At the r2SCAN on r2SCAN+rVV10 geometries level, a free-standing (101) film of 6 cation layers cut from anatase (I41/amd) TiO2 (2×1 cell, bare, doped with 1 La for Ti and 1 interstitial H per 39 Å² cell, dopants in the outermost cation layer) (remark: not checked against measurements) shows a solution energy (taking up hexagonal La2O3 and H2O and giving off rutile TiO2) of -0.046 eV per La and a doping-induced change in the vacuum level difference (dopant-side surface minus opposite surface) of -2.29 eV.
According to PBEsol on r2SCAN+rVV10 geometries, a slab model of the tetragonal Hf₀.₅Zr₀.₅O₂ (101) surface (P42/nmc, free-standing, 6 cation layers) (indexed on a 3.6 × 3.6 × 5.2 Å cell, Hf and Zr in alternate planes, with 2 H2O taken up on each face, doped with 2 La for Hf and 1 O vacancy per 45 Å² cell, dopants in the second cation layer at the face with the higher vacuum level before doping) (remark: not checked against measurements) has a La dopant formation energy with hexagonal La₂O₃ as source and monoclinic HfO₂ as sink of -0.280 eV per La.
At the LDA on r2SCAN+rVV10 geometries level, an isolated slab with 6 metal-atom layers built from bulk ferroelectric Pca21 HfO₂ in the (111) orientation (polar axis c, with 1 × (OH⁻ added on the positive face and H⁺ added on the negative face), doped with 2 La for Hf and 1 O vacancy per 45 Å² cell, dopants in the outermost cation layer at the polarization's positive face) (remark: not checked against measurements) shows a La dopant formation energy with hexagonal La₂O₃ as source and monoclinic HfO₂ as sink of -1.214 eV per La.
At the LDA on r2SCAN+rVV10 geometries level, an unsupported 6-cation-layer ZrO₂ (1̄11) slab cleaved from the monoclinic P21/c phase (2×1 cell, bare, doped with 2 La for Zr and 1 O vacancy per 89 Å² cell, dopants in the second cation layer) (remark: not checked against measurements) shows a La dopant formation energy with hexagonal La₂O₃ as source and monoclinic ZrO₂ as sink of 0.592 eV per La and a doping-induced change in the vacuum level difference (dopant-side surface minus opposite surface) of -0.17 eV.